AlZr₆Te₂ (P31m), Br at the Te position (Br_Te), 1/6 substitution / PBEsol / density of states within about 0.4 eV of the Fermi level 0.782 states/eV per atom